DFT results

When a substitutional Tc impurity at the Hf site in m-hafnium oxide (q = -2, S = 1/2, approximately C1 symmetry) is calculated with PBEsol on HSE06 geometries, the spin population summed over all Hf atoms is -0.01 electrons, the spin population summed over all O atoms is 0.15 electrons and the spin population summed over all Tc atoms is 0.86 electrons.